DFT results

- W4Nb in R-3m: PET-OMAD-S (machine-learned potential) V/N 16.0 Å³ per atom